Computed values

crystal  space group  theory  enthalpy of formation [eV/atom]
3R-CuLaO₂  -  DFT-r2SCAN  -2.50
GaLaSb₂  C222₁  DFT-r2SCAN  -0.82
AlOs₂DyC  Cmcm  DFT-r2SCAN  -0.42
KAlSbH  Pmn21  r2SCAN+rVV10  -0.42
Sc₃Na₅O₆F₂  R3̄m  DFT-r2SCAN  -3.07
Au₂Er  I4/mmm  DFT-r2SCAN  -0.97
PbZrMo2S6  P63/mcm  DFT-r2SCAN  -1.10
Ag₃CsTe₂  C2/m  r2SCAN+rVV10  -0.48